Calculated properties

Crystal & Symmetry & Case & Functional & Result \\
\hline
B4 zinc oxide & - & N-for-O substitution next to a Cu-for-Zn substitution, charge +2, spin 1, about Cs symmetry, nucleus: Zn with 3 O at 1.95 Å and 1 N at 2.13 Å, 2.13 Å from the atom with the most spin & r²SCAN on HSE06 geometries & quadrupole coupling eQVzz/h of ⁶⁷Zn 32.5 MHz; net spin on the atom (in its Voronoi cell) 0.030 electrons \\
monoclinic IGZO & P2/m, #10 & Li-for-Zn substitution next to a F-for-O substitution, Ga and Zn ordered in rows, charge +1, spin 1/2, on the O site with 3 In and 1 Zn at a mean 2.12 Å, about Cs symmetry, nucleus: Zn with 4 O at 1.93 to 1.98 Å, 2.53 Å from the atom with the most spin & HSE06 hybrid DFT & quadrupole coupling eQVzz/h of ⁶⁷Zn -7.54 MHz; field-gradient asymmetry η 0.46; net spin on the atom (in its Voronoi cell) 0.009 electrons; net s spin on the atom (in its PAW sphere) -0.005 electrons; net p spin on the atom (in its PAW sphere) -0.006 electrons; net d spin on the atom (in its PAW sphere) 0.020 electrons \\